Calculated properties

Q: What does PBEsol+DMFT give for B2 MnNi in No. 221 (uniaxially strained by -0.8% along [110])?
A: The theoretical electronic band gap is 0.0 eV.
As measured, unstrained MnNi (L1_0, P4/mmm) has a band gap of 0 eV (a metal, no gap).

Q: What does HSE give for monoclinic PbMg2Se3 in No. 12?
A: The theoretical electronic band gap is 1.6 eV.

Task: estimate the DFT-LDA result for tetragonal Al8CoTi2 in No. 123 (at the lattice parameters of Zr2CoAl8).
Answer: theoretical electronic band gap 0.0 eV

Q: What does LC-ωPBE give for trigonal WAlInO6 in No. 163 (+3% (0001) biaxial strain, out-of-plane dimension fixed) (remark: doubtful: the run may have ended in a false, metastable or unconverged electronic or spin state)?
A: The theoretical electronic band gap is 9.6 eV.

Q: What does evGW@r2SCAN give for tetragonal AlGa2BSb4 in No. 111?
A: The theoretical electronic band gap is 0.6 eV.

Task: estimate the HSE result for monoclinic BeMg2S3 in No. 9 (under +1.5% shear between [010] and [001]).
Answer: theoretical electronic band gap 4.4 eV

Q: What does BLYP give for hexagonal AuIrLa in No. 187?
A: The theoretical electronic band gap is 0.0 eV.

Task: estimate the HSE result for monoclinic GaCdAuTe3 in No. 8.
Answer: theoretical electronic band gap 0.2 eV